orthorhombic TaIr₅ (100) surface in Cmmm, 3.9 Å thick film
functional: DFT (r2SCAN)
specific surface energy: 3.30 J/m^2

orthorhombic ZrMnP (010) surface in Pnma, 5.4 Å thick film
functional: hybrid DFT (HSE06)
remark: doubtful: it includes the strain energy of another functional's geometry
specific surface energy: 1.79 J/m^2

trigonal BiGaTeO₆ (112̄0) surface in P312, 10.4 Å thick film
functional: WC
remark: doubtful: it includes the strain energy of another functional's geometry
specific surface energy: 1.31 J/m^2

monoclinic scandium(III) telluride (010) surface in P2₁/m, 6.1 Å thick film
functional: SevenNet-l3i5 (machine-learned potential)
specific surface energy: 0.57 J/m^2

trigonal Y₂HfN₃ (101̄0) surface in P3̄m1, 8.6 Å thick film
functional: hybrid DFT (HSE06)
remark: doubtful: it includes the strain energy of another functional's geometry
specific surface energy: 2.29 J/m^2

tetragonal Cs₂AgAuCl₆ (100) surface in I4/mmm, 14.4 Å thick film
functional: vdW-DF3-opt2
remark: doubtful: it includes the strain energy of another functional's geometry
specific surface energy: 0.22 J/m^2

Be2SeTe in I-42d, (110) surface, 5.7 Å film
functional: DFT (r2SCAN)
specific surface energy: 0.50 J/m^2

rhombohedral MgPb₃S₄ (101̄0) surface in R3̄m, 5.8 Å thick film
functional: DFT (r2SCAN)
specific surface energy: 0.46 J/m^2

trigonal LaGa₂Si₂ (101̄1) surface in P3̄m1, 13.0 Å thick film
functional: rev-vdW-DF2
remark: doubtful: it includes the strain energy of another functional's geometry
specific surface energy: 0.99 J/m^2

ScMoB2 in Amm2, (010) surface, 4.9 Å film
functional: hybrid DFT (HSE06)
remark: doubtful: it includes the strain energy of another functional's geometry
specific surface energy: 3.42 J/m^2

MgCd4S3Se2 in R3m, (11-20) surface, 6.3 Å film
functional: hybrid DFT (HSE06)
specific surface energy: 0.41 J/m^2

rhombohedral nickel trifluoride (112̄0) surface in R3̄, 7.2 Å thick film
functional: DFT (PBEsol)
specific surface energy: 0.73 J/m^2

Co2SnGe in P21/c, (001) surface, 13.4 Å film
functional: DFT (PBEsol)
specific surface energy: 2.19 J/m^2

tetragonal digallium pentatelluride (101) surface in I4/m, 5.1 Å thick film
functional: PET-MAD-S 1.6+D3(BJ) (machine-learned potential)
specific surface energy: 0.26 J/m^2

trigonal ScTlGeCl₆ (112̄0) surface in P312, 13.4 Å thick film
functional: hybrid DFT (HSE06)
specific surface energy: 0.10 J/m^2

rhombohedral Ta₃Nb₄Co₆ (101̄1) surface in R3̄m, 8.4 Å thick film
functional: PET-OMat-S (machine-learned potential)
specific surface energy: 2.58 J/m^2

tetragonal Ag₇Al (100) surface in I4/mmm, 8.1 Å thick film
functional: DFT (LDA)
remark: doubtful: it includes the strain energy of another functional's geometry
specific surface energy: 1.45 J/m^2

lithium tungstate-IV (001) surface in C2/c, 12.5 Å thick film
functional: DFT (PBEsol)
specific surface energy: 0.49 J/m^2

tetragonal Ru₅Pt₄ (001) surface in I4/mmm, 7.6 Å thick film
functional: r2SCAN+SOC
remark: doubtful: it includes the strain energy of another functional's geometry
specific surface energy: 2.75 J/m^2

hexagonal Ni₆Ge₂Si (101̄0) surface in P6̄2m, 22.2 Å thick film
functional: optPBE-vdW
remark: doubtful: it includes the strain energy of another functional's geometry
specific surface energy: 1.67 J/m^2

tetragonal MnCo₅Zn₂ (100) surface in I4/mmm, 6.0 Å thick film
functional: hybrid DFT (HSE06)
remark: doubtful: it includes the strain energy of another functional's geometry
specific surface energy: 1.54 J/m^2

tetragonal LaFeSn₃ (100) surface in I4mm, 4.7 Å thick film
functional: DFT (r2SCAN)
remark: doubtful: it includes the strain energy of another functional's geometry
specific surface energy: 0.52 J/m^2

trigonal indium(I) sulfide (101̄0) surface in P31m, 5.7 Å thick film
functional: hybrid DFT (HSE06)
remark: doubtful: it includes the strain energy of another functional's geometry
specific surface energy: 0.20 J/m^2

tetragonal Cu₅Al₂Si (100) surface in I4/mmm, 7.5 Å thick film
functional: hybrid DFT (HSE06)
remark: doubtful: it includes the strain energy of another functional's geometry
specific surface energy: 1.18 J/m^2

tetragonal MgZr₂Ir₃ (110) surface in P4/mmm, 9.3 Å thick film
functional: PET-OMat-S (machine-learned potential)
specific surface energy: 1.48 J/m^2

hexagonal WRh₃ (101̄0) surface in P6₃/mmc, 9.4 Å thick film
functional: PET-OMAD-S (machine-learned potential)
specific surface energy: 2.57 J/m^2

cubic NiAlGe (110) surface in F4̄3m, 7.9 Å thick film
functional: hybrid DFT (HSE06)
remark: doubtful: it includes the strain energy of another functional's geometry
specific surface energy: 1.57 J/m^2

monoclinic Sc₂AlNbO₇ (010) surface in Cm, 8.9 Å thick film
functional: DFT (r2SCAN)
specific surface energy: 1.31 J/m^2

rhombohedral AuBi₂Te (112̄0) surface in R3̄m, 8.3 Å thick film
functional: PET-OMat-S (machine-learned potential)
specific surface energy: 0.36 J/m^2

hexagonal Zr₂PdAl₃ (101̄0) surface in P6₃/mmc, 4.6 Å thick film
functional: EAM (force field)
specific surface energy: 1.27 J/m^2

rhombohedral InGaAl₃Sb₅ (112̄0) surface in R3m, 8.8 Å thick film
functional: MACE-MPA-0 (machine-learned potential)
specific surface energy: 0.46 J/m^2

tetragonal Nb₆VPd (100) surface in I4/mmm, 11.4 Å thick film
functional: r2SCAN+SOC
remark: doubtful: it includes the strain energy of another functional's geometry
specific surface energy: 2.25 J/m^2